First-principles data

MACE-MPA-0 (machine-learned potential) run on Na4ZnP2 in R-3m, #166 finished: volume per atom = 25.0 Å³/atom
r²SCAN+D3(BJ) run on As2SO2 in P1, #1 finished: volume per atom = 19.1 Å³/atom
GGA-PBEsol run on RhPdAs in P4/nmm, #129, [100] axis strained uniaxially by +0.8% finished: volume per atom = 15.2 Å³/atom
GGA-PBEsol run on Ru3AlCo3 in R3m, #160 (remark: not the ground state) finished: volume per atom = 12.3 Å³/atom
r²SCAN run on Ra2LaOsO6 in Fm-3m, #225, ε_biax = +3% in the (001) plane finished: volume per atom = 17.1 Å³/atom
r²SCAN-L run on RuIn2 in P4/mmm, #123 finished: volume per atom = 21.5 Å³/atom
PET-OMat-S (machine-learned potential) run on Cs3RbSn4Bi4 in Cm, #8, [001] axis strained uniaxially by -4.5% finished: volume per atom = 44.1 Å³/atom
MACE-MPA-0 (machine-learned potential) run on Ba2NbMoO6 in Fm-3m, #225, under 20 GPa (remark: not the ground state) finished: volume per atom = 13.0 Å³/atom